Q: What does hybrid DFT (HSE06) give for a La-for-In substitution in ordered In0.25Al0.75As [P-43m] (an ordered alloy)?
A: The d_min(La–As), q = 0 is 2.84 Å and the lanthanum displacement from the lattice site in the 0 charge state is 0.06 Å.